Relaxed structures from a DFT study of the etch step *OH + *OH → *O + H2O(g) (H2O forming from OH and a neighbouring OH; once the site has reacted with 2 HCl) on bare rutile SnO2(110)

They can include metastable forms, forms that only their symmetry keeps from distorting, and reference structures, such as a clean host or a free molecule. Many lattices were held, and may come from another functional. Learned potentials proposed many of the starting structures, and made any amorphous part.

A slab (2 Cl, 2 H, 96 O and 48 Sn atoms), relaxed in r2SCAN+rVV10 with the first 72 atoms held:
148
Lattice="11.7086 0 0 4.0184 10.9974 0 0 0 27.5" pbc="T T F"
O 7.163 0.916 6
O 9.784 2.749 6
O 12.405 4.582 6
O 3.318 6.415 6
O 5.939 8.248 6
O 8.56 10.081 6
Sn 5.852 0 7.164
Sn 8.473 1.833 7.164
Sn 11.095 3.666 7.164
Sn 13.716 5.498 7.164
Sn 4.628 7.331 7.164
Sn 7.25 9.164 7.164
O 9.682 0.104 7.285
O 4.644 1.728 7.286
O 12.303 1.937 7.285
O 7.265 3.561 7.286
O 3.216 3.77 7.285
O 9.886 5.394 7.286
O 5.837 5.603 7.285
O 12.507 7.226 7.286
O 8.458 7.436 7.285
O 3.42 9.059 7.286
O 11.079 9.269 7.285
O 6.041 10.892 7.286
Sn 11.706 0 7.57
Sn 2.619 1.833 7.57
Sn 5.24 3.666 7.57
Sn 7.861 5.498 7.57
Sn 10.482 7.331 7.57
Sn 13.104 9.164 7.57
O 7.163 0.916 8.616
O 9.784 2.749 8.616
O 12.405 4.582 8.616
O 3.318 6.415 8.616
O 5.939 8.248 8.616
O 8.56 10.08 8.616
O 11.706 0 9.556
O 2.619 1.833 9.556
O 5.24 3.666 9.556
O 7.861 5.499 9.556
O 10.482 7.332 9.556
O 13.103 9.165 9.556
Sn 7.163 0.916 10.634
Sn 9.784 2.749 10.634
Sn 12.405 4.582 10.634
Sn 3.317 6.415 10.634
Sn 5.939 8.248 10.634
Sn 8.56 10.081 10.634
O 9.226 0.756 10.745
O 5.099 1.077 10.744
O 11.847 2.589 10.745
O 7.72 2.91 10.744
O 2.76 4.421 10.745
O 10.341 4.743 10.744
O 5.381 6.254 10.745
O 12.962 6.576 10.744
O 8.002 8.087 10.745
O 3.875 8.409 10.744
O 10.623 9.92 10.745
O 6.496 10.242 10.744
Sn 1.308 0.916 10.898
Sn 3.929 2.749 10.898
Sn 6.551 4.582 10.898
Sn 9.172 6.415 10.898
Sn 11.793 8.248 10.898
Sn 14.414 10.081 10.898
O 11.706 0 12.166
O 2.619 1.833 12.166
O 5.24 3.666 12.166
O 7.861 5.498 12.166
O 10.482 7.331 12.166
O 13.104 9.164 12.166
O 7.19 0.928 12.723
O 3.297 6.393 12.722
O 5.933 8.263 12.716
O 8.548 10.091 12.717
O 9.823 2.743 12.76
O 12.397 4.543 12.759
Sn 5.861 0.006 13.965
Sn 8.498 1.85 14.042
Sn 13.69 5.481 14.041
Sn 4.62 7.325 13.964
Sn 7.25 9.162 13.992
O 4.682 1.675 14.129
O 7.309 3.515 14.125
Sn 11.092 3.668 14.124
O 5.799 5.666 14.127
O 12.535 7.169 14.124
O 8.414 7.498 14.137
O 3.456 9.005 14.128
O 11.033 9.326 14.127
O 9.649 0.148 14.177
Sn 2.63 1.834 14.228
O 12.28 1.97 14.232
Sn 5.255 3.67 14.228
O 3.186 3.816 14.177
O 9.917 5.35 14.161
Sn 13.094 9.152 14.227
O 6.078 10.839 14.168
Sn 15.719 10.987 14.228
Sn 7.863 5.5 14.259
Sn 10.48 7.331 14.258
O 7.123 0.918 15.319
O 3.33 6.453 15.316
O 5.928 8.261 15.331
O 8.551 10.096 15.331
O 9.758 2.748 15.429
O 12.414 4.606 15.427
O 5.316 3.661 16.239
O 13.081 9.095 16.238
O 2.727 1.762 16.281
O 7.825 5.546 16.282
O 10.45 7.383 16.281
O 4.044 10.874 16.282
Sn 7.156 0.91 17.303
Sn 3.329 6.42 17.3
Sn 5.944 8.243 17.312
Sn 8.564 10.076 17.313
O 9.179 0.733 17.393
O 11.861 2.572 17.391
O 2.799 4.46 17.386
Sn 1.303 0.926 17.519
Sn 9.782 2.735 17.523
Sn 12.42 4.582 17.521
O 10.377 4.693 17.494
O 5.1 1.022 17.649
Sn 4.004 2.81 17.604
O 7.706 2.825 17.563
O 5.343 6.317 17.617
O 13.048 6.562 17.555
O 7.95 8.165 17.638
O 3.928 8.389 17.646
O 10.579 9.979 17.619
Sn 14.333 10.031 17.605
Sn 6.579 4.581 17.746
Sn 9.193 6.387 17.721
Sn 11.786 8.221 17.744
O 6.507 10.227 17.662
O 11.687 0.04 18.887
O 2.587 1.868 18.887
O 5.21 3.687 18.888
O 7.869 5.51 18.911
O 10.472 7.328 18.91
O 13.097 9.195 18.888
H 11.224 0.68 19.473
H 2.144 2.527 19.469
Cl 9.858 2.394 19.9
Cl 12.731 4.407 19.898

A slab (2 Cl, 2 H, 96 O and 48 Sn atoms), relaxed in r2SCAN+rVV10 with the first 72 atoms held:
148
Lattice="11.7086 0 0 4.0184 10.9974 0 0 0 27.5" pbc="T T F"
O 7.163 0.916 6
O 9.784 2.749 6
O 12.405 4.582 6
O 3.318 6.415 6
O 5.939 8.248 6
O 8.56 10.081 6
Sn 5.852 0 7.164
Sn 8.473 1.833 7.164
Sn 11.095 3.666 7.164
Sn 13.716 5.498 7.164
Sn 4.628 7.331 7.164
Sn 7.25 9.164 7.164
O 9.682 0.104 7.285
O 4.644 1.728 7.286
O 12.303 1.937 7.285
O 7.265 3.561 7.286
O 3.216 3.77 7.285
O 9.886 5.394 7.286
O 5.837 5.603 7.285
O 12.507 7.226 7.286
O 8.458 7.436 7.285
O 3.42 9.059 7.286
O 11.079 9.269 7.285
O 6.041 10.892 7.286
Sn 11.706 0 7.57
Sn 2.619 1.833 7.57
Sn 5.24 3.666 7.57
Sn 7.861 5.498 7.57
Sn 10.482 7.331 7.57
Sn 13.104 9.164 7.57
O 7.163 0.916 8.616
O 9.784 2.749 8.616
O 12.405 4.582 8.616
O 3.318 6.415 8.616
O 5.939 8.248 8.616
O 8.56 10.08 8.616
O 11.706 0 9.556
O 2.619 1.833 9.556
O 5.24 3.666 9.556
O 7.861 5.499 9.556
O 10.482 7.332 9.556
O 13.103 9.165 9.556
Sn 7.163 0.916 10.634
Sn 9.784 2.749 10.634
Sn 12.405 4.582 10.634
Sn 3.317 6.415 10.634
Sn 5.939 8.248 10.634
Sn 8.56 10.081 10.634
O 9.226 0.756 10.745
O 5.099 1.077 10.744
O 11.847 2.589 10.745
O 7.72 2.91 10.744
O 2.76 4.421 10.745
O 10.341 4.743 10.744
O 5.381 6.254 10.745
O 12.962 6.576 10.744
O 8.002 8.087 10.745
O 3.875 8.409 10.744
O 10.623 9.92 10.745
O 6.496 10.242 10.744
Sn 1.308 0.916 10.898
Sn 3.929 2.749 10.898
Sn 6.551 4.582 10.898
Sn 9.172 6.415 10.898
Sn 11.793 8.248 10.898
Sn 14.414 10.081 10.898
O 11.706 0 12.166
O 2.619 1.833 12.166
O 5.24 3.666 12.166
O 7.861 5.498 12.166
O 10.482 7.331 12.166
O 13.104 9.164 12.166
O 7.163 0.917 12.734
O 9.799 2.733 12.745
O 12.393 4.546 12.728
O 3.317 6.416 12.712
O 5.95 8.285 12.728
O 8.544 10.098 12.745
Sn 8.485 1.841 14.037
Sn 13.709 5.496 13.969
Sn 4.634 7.335 13.968
Sn 9.858 10.991 14.036
O 7.307 3.514 14.139
Sn 11.074 3.655 14.057
O 3.179 3.828 14.142
O 9.921 5.34 14.147
O 5.8 5.667 14.109
O 12.543 7.164 14.11
O 8.421 7.491 14.147
O 3.455 9.003 14.142
Sn 7.269 9.176 14.056
O 11.036 9.317 14.139
O 9.649 0.148 14.164
O 4.676 1.686 14.164
Sn 2.626 1.842 14.228
O 12.271 1.98 14.203
Sn 5.251 3.677 14.229
Sn 13.092 9.154 14.229
O 6.072 10.851 14.203
Sn 15.717 10.989 14.228
Sn 7.862 5.501 14.258
Sn 10.481 7.329 14.258
O 7.162 0.917 15.313
O 12.43 4.597 15.325
O 3.317 6.416 15.328
O 5.912 8.234 15.325
O 9.788 2.747 15.432
O 8.555 10.084 15.431
O 5.242 3.761 16.242
O 13.1 9.07 16.242
O 2.651 1.884 16.281
O 7.84 5.515 16.279
O 10.503 7.315 16.278
O 15.691 10.947 16.281
Sn 7.162 0.917 17.293
Sn 12.406 4.598 17.305
Sn 3.316 6.416 17.316
Sn 5.935 8.232 17.303
O 9.187 0.749 17.455
Sn 1.308 0.916 17.512
O 5.137 1.085 17.455
O 11.908 2.627 17.509
Sn 9.784 2.748 17.534
O 7.718 2.84 17.54
O 10.417 4.712 17.545
O 7.925 8.118 17.542
O 10.625 9.992 17.54
Sn 8.559 10.083 17.532
O 6.434 10.203 17.508
Sn 4.012 2.798 17.611
O 2.723 4.45 17.625
O 5.322 6.309 17.646
O 13.019 6.522 17.647
O 3.91 8.381 17.625
Sn 14.33 10.033 17.612
Sn 6.577 4.582 17.747
Sn 9.171 6.415 17.717
Sn 11.764 8.25 17.746
O 11.692 0.046 18.888
O 2.632 1.788 18.888
O 5.226 3.667 18.893
O 7.892 5.476 18.907
O 10.449 7.355 18.907
O 13.118 9.161 18.893
H 11.245 0.685 19.485
H 3.077 1.152 19.488
Cl 9.941 2.513 19.919
Cl 8.397 10.315 19.916

A slab (2 Cl, 2 H, 96 O and 48 Sn atoms), relaxed in r2SCAN+rVV10 with the first 72 atoms held:
148
Lattice="11.7086 0 0 4.0184 10.9974 0 0 0 27.5" pbc="T T F"
O 7.163 0.916 6
O 9.784 2.749 6
O 12.405 4.582 6
O 3.318 6.415 6
O 5.939 8.248 6
O 8.56 10.081 6
Sn 5.852 0 7.164
Sn 8.473 1.833 7.164
Sn 11.095 3.666 7.164
Sn 13.716 5.498 7.164
Sn 4.628 7.331 7.164
Sn 7.25 9.164 7.164
O 9.682 0.104 7.285
O 4.644 1.728 7.286
O 12.303 1.937 7.285
O 7.265 3.561 7.286
O 3.216 3.77 7.285
O 9.886 5.394 7.286
O 5.837 5.603 7.285
O 12.507 7.226 7.286
O 8.458 7.436 7.285
O 3.42 9.059 7.286
O 11.079 9.269 7.285
O 6.041 10.892 7.286
Sn 11.706 0 7.57
Sn 2.619 1.833 7.57
Sn 5.24 3.666 7.57
Sn 7.861 5.498 7.57
Sn 10.482 7.331 7.57
Sn 13.104 9.164 7.57
O 7.163 0.916 8.616
O 9.784 2.749 8.616
O 12.405 4.582 8.616
O 3.318 6.415 8.616
O 5.939 8.248 8.616
O 8.56 10.08 8.616
O 11.706 0 9.556
O 2.619 1.833 9.556
O 5.24 3.666 9.556
O 7.861 5.499 9.556
O 10.482 7.332 9.556
O 13.103 9.165 9.556
Sn 7.163 0.916 10.634
Sn 9.784 2.749 10.634
Sn 12.405 4.582 10.634
Sn 3.317 6.415 10.634
Sn 5.939 8.248 10.634
Sn 8.56 10.081 10.634
O 9.226 0.756 10.745
O 5.099 1.077 10.744
O 11.847 2.589 10.745
O 7.72 2.91 10.744
O 2.76 4.421 10.745
O 10.341 4.743 10.744
O 5.381 6.254 10.745
O 12.962 6.576 10.744
O 8.002 8.087 10.745
O 3.875 8.409 10.744
O 10.623 9.92 10.745
O 6.496 10.242 10.744
Sn 1.308 0.916 10.898
Sn 3.929 2.749 10.898
Sn 6.551 4.582 10.898
Sn 9.172 6.415 10.898
Sn 11.793 8.248 10.898
Sn 14.414 10.081 10.898
O 11.706 0 12.166
O 2.619 1.833 12.166
O 5.24 3.666 12.166
O 7.861 5.498 12.166
O 10.482 7.331 12.166
O 13.104 9.164 12.166
O 7.175 0.893 12.735
O 9.802 2.725 12.742
O 12.397 4.543 12.728
O 3.311 6.432 12.712
O 5.955 8.283 12.73
O 8.546 10.093 12.75
Sn 8.48 1.837 14.026
Sn 13.712 5.494 13.972
Sn 4.637 7.334 13.965
O 4.692 1.684 14.12
O 7.303 3.508 14.133
Sn 11.078 3.653 14.05
O 3.186 3.837 14.115
O 9.922 5.334 14.136
O 5.797 5.662 14.128
O 12.542 7.159 14.094
Sn 7.276 9.177 14.068
O 11.034 9.311 14.144
Sn 9.856 10.986 14.05
O 9.658 0.144 14.208
Sn 2.64 1.843 14.21
O 12.268 1.975 14.208
O 8.421 7.486 14.155
O 3.458 9.013 14.174
Sn 13.088 9.147 14.209
O 6.065 10.845 14.207
Sn 15.724 10.993 14.245
Sn 5.249 3.669 14.257
Sn 7.862 5.494 14.253
Sn 10.48 7.322 14.26
O 7.172 0.915 15.318
O 12.428 4.596 15.329
O 3.313 6.433 15.328
O 5.902 8.243 15.321
O 9.778 2.75 15.415
O 8.545 10.096 15.454
O 2.714 1.891 16.209
O 13.086 9.024 16.215
O 5.235 3.71 16.281
O 7.854 5.479 16.272
O 10.515 7.284 16.279
O 4.018 10.966 16.372
Sn 7.171 0.896 17.299
Sn 12.427 4.572 17.313
Sn 3.317 6.41 17.317
Sn 5.956 8.213 17.294
O 9.218 0.735 17.468
Sn 1.436 0.984 17.491
O 5.167 1.062 17.511
O 11.876 2.598 17.463
Sn 9.786 2.751 17.493
O 7.943 8.097 17.477
O 10.65 9.964 17.504
Sn 14.302 9.988 17.512
O 7.738 2.815 17.572
O 2.739 4.464 17.614
O 10.432 4.699 17.577
O 5.324 6.307 17.628
Sn 8.565 10.075 17.592
O 6.415 10.17 17.588
Sn 6.572 4.563 17.733
Sn 9.172 6.402 17.711
O 13.017 6.517 17.653
O 3.922 8.39 17.665
Sn 3.996 2.757 17.754
Sn 11.755 8.223 17.756
O 2.603 1.81 18.84
O 5.256 3.696 18.937
O 7.888 5.467 18.894
O 10.451 7.327 18.916
O 13.143 9.164 18.868
O 11.626 0.162 19.116
H 11.077 0.943 19.523
Cl 9.999 2.446 19.924
Cl 8.521 10.062 19.946
H 4.349 10.681 19.853

A slab (2 Cl, 95 O and 48 Sn atoms), relaxed in r2SCAN+rVV10 with the first 72 atoms held:
145
Lattice="11.7086 0 0 4.0184 10.9974 0 0 0 27.5" pbc="T T F"
O 7.163 0.916 6
O 9.784 2.749 6
O 12.405 4.582 6
O 3.318 6.415 6
O 5.939 8.248 6
O 8.56 10.081 6
Sn 5.852 0 7.164
Sn 8.473 1.833 7.164
Sn 11.095 3.666 7.164
Sn 13.716 5.498 7.164
Sn 4.628 7.331 7.164
Sn 7.25 9.164 7.164
O 9.682 0.104 7.285
O 4.644 1.728 7.286
O 12.303 1.937 7.285
O 7.265 3.561 7.286
O 3.216 3.77 7.285
O 9.886 5.394 7.286
O 5.837 5.603 7.285
O 12.507 7.226 7.286
O 8.458 7.436 7.285
O 3.42 9.059 7.286
O 11.079 9.269 7.285
O 6.041 10.892 7.286
Sn 11.706 0 7.57
Sn 2.619 1.833 7.57
Sn 5.24 3.666 7.57
Sn 7.861 5.498 7.57
Sn 10.482 7.331 7.57
Sn 13.104 9.164 7.57
O 7.163 0.916 8.616
O 9.784 2.749 8.616
O 12.405 4.582 8.616
O 3.318 6.415 8.616
O 5.939 8.248 8.616
O 8.56 10.08 8.616
O 11.706 0 9.556
O 2.619 1.833 9.556
O 5.24 3.666 9.556
O 7.861 5.499 9.556
O 10.482 7.332 9.556
O 13.103 9.165 9.556
Sn 7.163 0.916 10.634
Sn 9.784 2.749 10.634
Sn 12.405 4.582 10.634
Sn 3.317 6.415 10.634
Sn 5.939 8.248 10.634
Sn 8.56 10.081 10.634
O 9.226 0.756 10.745
O 5.099 1.077 10.744
O 11.847 2.589 10.745
O 7.72 2.91 10.744
O 2.76 4.421 10.745
O 10.341 4.743 10.744
O 5.381 6.254 10.745
O 12.962 6.576 10.744
O 8.002 8.087 10.745
O 3.875 8.409 10.744
O 10.623 9.92 10.745
O 6.496 10.242 10.744
Sn 1.308 0.916 10.898
Sn 3.929 2.749 10.898
Sn 6.551 4.582 10.898
Sn 9.172 6.415 10.898
Sn 11.793 8.248 10.898
Sn 14.414 10.081 10.898
O 11.706 0 12.166
O 2.619 1.833 12.166
O 5.24 3.666 12.166
O 7.861 5.498 12.166
O 10.482 7.331 12.166
O 13.104 9.164 12.166
O 7.148 0.887 12.727
O 9.795 2.737 12.715
O 12.412 4.567 12.723
O 3.308 6.429 12.715
O 5.955 8.279 12.727
O 8.548 10.092 12.753
Sn 8.464 1.828 13.963
Sn 11.092 3.665 13.994
Sn 2.008 5.499 13.994
Sn 4.637 7.337 13.964
O 4.686 1.684 14.146
O 7.305 3.505 14.126
O 3.181 3.835 14.123
O 9.925 5.332 14.13
O 5.799 5.662 14.127
O 12.544 7.164 14.124
Sn 7.27 9.177 14.066
O 11.039 9.316 14.147
Sn 9.85 10.984 14.067
O 9.654 0.158 14.174
Sn 2.629 1.841 14.228
O 12.258 1.984 14.178
O 8.421 7.484 14.155
O 3.46 9.016 14.171
Sn 13.095 9.157 14.226
O 6.062 10.846 14.2
Sn 11.704 -0.001 14.26
Sn 5.246 3.672 14.253
Sn 7.861 5.496 14.251
Sn 10.479 7.327 14.256
O 7.197 0.93 15.322
O 9.779 2.744 15.323
O 12.407 4.575 15.34
O 3.32 6.424 15.327
O 5.909 8.231 15.319
O 8.553 10.087 15.444
O 2.632 1.912 16.235
O 13.095 9.109 16.237
O 5.243 3.718 16.276
O 7.873 5.452 16.273
O 10.505 7.275 16.274
O 11.672 0.021 16.376
Sn 7.167 0.914 17.307
Sn 9.778 2.76 17.305
Sn 12.411 4.579 17.329
Sn 3.311 6.416 17.314
Sn 5.941 8.235 17.299
O 5.166 1.079 17.477
O 7.933 8.098 17.472
O 10.646 9.98 17.483
O 6.448 10.187 17.489
O 9.219 0.803 17.606
Sn 1.405 0.967 17.597
O 11.812 2.613 17.605
O 7.77 2.843 17.626
O 2.726 4.476 17.617
O 10.393 4.675 17.631
O 5.324 6.317 17.627
O 12.999 6.522 17.618
O 3.903 8.376 17.601
Sn 14.325 10.018 17.617
Sn 8.561 10.084 17.575
Sn 3.984 2.766 17.734
Sn 6.56 4.588 17.74
Sn 9.152 6.419 17.723
Sn 11.749 8.236 17.733
O 2.629 1.847 18.858
O 5.256 3.691 18.924
O 7.871 5.488 18.908
O 10.462 7.315 18.903
O 13.098 9.145 18.88
Cl 11.707 0.002 19.463
Cl 8.531 10.083 19.92

A slab (2 Cl, 95 O and 48 Sn atoms), relaxed in r2SCAN+rVV10 with the first 72 atoms held:
145
Lattice="11.7086 0 0 4.0184 10.9974 0 0 0 27.5" pbc="T T F"
O 7.163 0.916 6
O 9.784 2.749 6
O 12.405 4.582 6
O 3.318 6.415 6
O 5.939 8.248 6
O 8.56 10.081 6
Sn 5.852 0 7.164
Sn 8.473 1.833 7.164
Sn 11.095 3.666 7.164
Sn 13.716 5.498 7.164
Sn 4.628 7.331 7.164
Sn 7.25 9.164 7.164
O 9.682 0.104 7.285
O 4.644 1.728 7.286
O 12.303 1.937 7.285
O 7.265 3.561 7.286
O 3.216 3.77 7.285
O 9.886 5.394 7.286
O 5.837 5.603 7.285
O 12.507 7.226 7.286
O 8.458 7.436 7.285
O 3.42 9.059 7.286
O 11.079 9.269 7.285
O 6.041 10.892 7.286
Sn 11.706 0 7.57
Sn 2.619 1.833 7.57
Sn 5.24 3.666 7.57
Sn 7.861 5.498 7.57
Sn 10.482 7.331 7.57
Sn 13.104 9.164 7.57
O 7.163 0.916 8.616
O 9.784 2.749 8.616
O 12.405 4.582 8.616
O 3.318 6.415 8.616
O 5.939 8.248 8.616
O 8.56 10.08 8.616
O 11.706 0 9.556
O 2.619 1.833 9.556
O 5.24 3.666 9.556
O 7.861 5.499 9.556
O 10.482 7.332 9.556
O 13.103 9.165 9.556
Sn 7.163 0.916 10.634
Sn 9.784 2.749 10.634
Sn 12.405 4.582 10.634
Sn 3.317 6.415 10.634
Sn 5.939 8.248 10.634
Sn 8.56 10.081 10.634
O 9.226 0.756 10.745
O 5.099 1.077 10.744
O 11.847 2.589 10.745
O 7.72 2.91 10.744
O 2.76 4.421 10.745
O 10.341 4.743 10.744
O 5.381 6.254 10.745
O 12.962 6.576 10.744
O 8.002 8.087 10.745
O 3.875 8.409 10.744
O 10.623 9.92 10.745
O 6.496 10.242 10.744
Sn 1.308 0.916 10.898
Sn 3.929 2.749 10.898
Sn 6.551 4.582 10.898
Sn 9.172 6.415 10.898
Sn 11.793 8.248 10.898
Sn 14.414 10.081 10.898
O 11.706 0 12.166
O 2.619 1.833 12.166
O 5.24 3.666 12.166
O 7.861 5.498 12.166
O 10.482 7.331 12.166
O 13.104 9.164 12.166
O 7.197 0.928 12.726
O 12.381 4.554 12.727
O 3.308 6.437 12.714
O 5.925 8.267 12.722
O 8.542 10.097 12.715
O 9.79 2.74 12.753
Sn 5.859 0.009 13.963
Sn 13.704 5.495 13.963
Sn 4.624 7.333 13.992
Sn 7.248 9.168 13.992
O 4.687 1.679 14.125
Sn 8.489 1.851 14.065
Sn 11.071 3.657 14.067
O 3.18 3.833 14.112
O 5.791 5.666 14.123
O 12.538 7.169 14.125
O 8.414 7.5 14.124
O 11.032 9.324 14.112
O 9.655 0.153 14.195
Sn 2.629 1.844 14.226
O 12.266 1.979 14.195
O 7.298 3.515 14.159
O 9.918 5.347 14.159
O 3.46 9.016 14.187
Sn 13.089 9.159 14.226
O 6.068 10.84 14.187
Sn 11.703 0.004 14.267
Sn 5.239 3.673 14.252
Sn 7.857 5.505 14.254
Sn 10.476 7.335 14.252
O 7.144 0.887 15.321
O 12.439 4.59 15.321
O 3.31 6.415 15.324
O 5.939 8.246 15.332
O 8.562 10.087 15.324
O 9.786 2.745 15.44
O 2.689 1.856 16.238
O 13.057 9.106 16.238
O 5.203 3.714 16.274
O 7.816 5.564 16.27
O 10.45 7.382 16.274
O 4.029 10.979 16.38
Sn 7.156 0.913 17.307
Sn 12.409 4.587 17.307
Sn 3.309 6.42 17.312
Sn 5.943 8.24 17.313
Sn 8.556 10.091 17.311
O 9.175 0.755 17.498
O 11.865 2.636 17.499
O 7.692 2.844 17.459
O 10.412 4.745 17.46
Sn 1.394 0.998 17.603
O 5.127 1.027 17.601
Sn 9.766 2.774 17.558
O 2.724 4.485 17.624
O 5.323 6.325 17.638
O 12.999 6.531 17.601
O 7.955 8.166 17.637
O 3.903 8.384 17.579
O 10.575 9.975 17.624
Sn 14.308 10.028 17.603
O 6.508 10.206 17.58
Sn 3.965 2.783 17.747
Sn 6.558 4.579 17.722
Sn 9.171 6.407 17.721
Sn 11.749 8.226 17.747
O 2.644 1.827 18.88
O 5.255 3.691 18.921
O 7.856 5.505 18.886
O 10.453 7.325 18.922
O 13.099 9.139 18.88
Cl 4.047 10.951 19.437
Cl 9.748 2.796 19.91

A slab (2 Cl, 95 O and 48 Sn atoms), relaxed in r2SCAN+rVV10 with the first 72 atoms held:
145
Lattice="11.7086 0 0 4.0184 10.9974 0 0 0 27.5" pbc="T T F"
O 7.163 0.916 6
O 9.784 2.749 6
O 12.405 4.582 6
O 3.318 6.415 6
O 5.939 8.248 6
O 8.56 10.081 6
Sn 5.852 0 7.164
Sn 8.473 1.833 7.164
Sn 11.095 3.666 7.164
Sn 13.716 5.498 7.164
Sn 4.628 7.331 7.164
Sn 7.25 9.164 7.164
O 9.682 0.104 7.285
O 4.644 1.728 7.286
O 12.303 1.937 7.285
O 7.265 3.561 7.286
O 3.216 3.77 7.285
O 9.886 5.394 7.286
O 5.837 5.603 7.285
O 12.507 7.226 7.286
O 8.458 7.436 7.285
O 3.42 9.059 7.286
O 11.079 9.269 7.285
O 6.041 10.892 7.286
Sn 11.706 0 7.57
Sn 2.619 1.833 7.57
Sn 5.24 3.666 7.57
Sn 7.861 5.498 7.57
Sn 10.482 7.331 7.57
Sn 13.104 9.164 7.57
O 7.163 0.916 8.616
O 9.784 2.749 8.616
O 12.405 4.582 8.616
O 3.318 6.415 8.616
O 5.939 8.248 8.616
O 8.56 10.08 8.616
O 11.706 0 9.556
O 2.619 1.833 9.556
O 5.24 3.666 9.556
O 7.861 5.499 9.556
O 10.482 7.332 9.556
O 13.103 9.165 9.556
Sn 7.163 0.916 10.634
Sn 9.784 2.749 10.634
Sn 12.405 4.582 10.634
Sn 3.317 6.415 10.634
Sn 5.939 8.248 10.634
Sn 8.56 10.081 10.634
O 9.226 0.756 10.745
O 5.099 1.077 10.744
O 11.847 2.589 10.745
O 7.72 2.91 10.744
O 2.76 4.421 10.745
O 10.341 4.743 10.744
O 5.381 6.254 10.745
O 12.962 6.576 10.744
O 8.002 8.087 10.745
O 3.875 8.409 10.744
O 10.623 9.92 10.745
O 6.496 10.242 10.744
Sn 1.308 0.916 10.898
Sn 3.929 2.749 10.898
Sn 6.551 4.582 10.898
Sn 9.172 6.415 10.898
Sn 11.793 8.248 10.898
Sn 14.414 10.081 10.898
O 11.706 0 12.166
O 2.619 1.833 12.166
O 5.24 3.666 12.166
O 7.861 5.498 12.166
O 10.482 7.331 12.166
O 13.104 9.164 12.166
O 7.187 0.887 12.736
O 9.809 2.716 12.747
O 12.398 4.531 12.729
O 3.312 6.439 12.713
O 5.951 8.288 12.736
O 8.538 10.094 12.753
Sn 8.483 1.838 14.039
Sn 13.712 5.493 13.968
Sn 4.64 7.333 13.975
Sn 9.855 10.985 14.047
O 4.696 1.686 14.102
O 7.305 3.509 14.129
Sn 11.076 3.651 14.066
O 3.191 3.839 14.112
O 9.921 5.332 14.132
O 5.799 5.662 14.129
O 12.538 7.155 14.075
Sn 7.276 9.174 14.081
O 11.03 9.308 14.139
O 9.662 0.137 14.23
Sn 2.649 1.846 14.199
O 12.273 1.969 14.229
O 8.421 7.484 14.156
O 3.459 9.018 14.194
Sn 13.082 9.14 14.197
O 6.06 10.847 14.23
Sn 15.724 10.994 14.243
Sn 5.253 3.669 14.258
Sn 7.863 5.492 14.254
Sn 10.479 7.318 14.26
O 7.159 0.92 15.314
O 12.43 4.608 15.326
O 3.311 6.432 15.329
O 5.902 8.244 15.333
O 9.78 2.746 15.427
O 8.544 10.1 15.457
O 2.766 1.894 16.192
O 13.065 8.974 16.194
O 5.248 3.71 16.283
O 7.855 5.476 16.272
O 10.512 7.271 16.28
O 4.023 10.962 16.447
Sn 7.166 0.896 17.298
Sn 12.426 4.575 17.314
Sn 3.321 6.403 17.321
Sn 5.953 8.218 17.311
O 9.203 0.698 17.388
Sn 1.49 1.011 17.445
O 11.914 2.593 17.387
O 5.167 1.061 17.518
Sn 9.814 2.709 17.534
O 7.942 8.094 17.476
O 10.653 9.955 17.487
Sn 14.254 9.951 17.462
O 7.75 2.806 17.573
O 2.744 4.46 17.604
O 10.435 4.682 17.572
O 5.326 6.309 17.633
Sn 8.573 10.068 17.605
O 6.418 10.179 17.591
Sn 6.587 4.556 17.736
Sn 9.171 6.385 17.713
O 13.02 6.515 17.66
O 3.911 8.392 17.652
Sn 4.016 2.768 17.761
Sn 11.738 8.206 17.761
O 2.612 1.813 18.835
O 5.262 3.71 18.945
O 7.885 5.471 18.901
O 10.444 7.311 18.922
O 13.135 9.16 18.858
Cl 10.102 2.3 19.851
Cl 8.554 10.061 19.948
